First-principles data

Mg3Sb2 in P-3m1, +1.5% uniaxial strain along [0001], other dimensions held
functional: PBE0
calculated direct band gap: 2.349 eV

SrCaRu$_{2}$P$_{2}$ in Imma
functional: GAM
density of states within about 0.4 eV of the Fermi energy: 0.527 states/eV per atom

Na$_{2}$HgSiS$_{4}$ in I$\bar{4}$2m
functional: AM05
lowest zone-centre optic mode frequency (negative when imaginary): 38.94 1/cm

PtAl$_{7}$ in C2/m
functional: PET-OMat-S (machine-learned potential)
E$_{f}$: -0.23 eV atom⁻¹